| Formula | System | Method | Remark | Net Ir growth per cycle (300 °C) [atoms/nm²] | Net Ir growth per cycle (400 °C) [atoms/nm²] |
|---|---|---|---|---|---|
| iridium thermal ALD on Ir(111), precursor IrCl3, second reactant CH3CH2I, third reactant H2 | doses: 10 Pa for 2 s then 100 Pa for 10 s then 100 Pa for 10 s, with 5 s purges | a mean-field microkinetic model on optB88-vdW//rev-vdW-DF2 (worse than guessing on published processes) | this model missed its lab check; unlimited, CVD-like growth from an endless supply of gas, with solid C favoured | 21 | 1400 |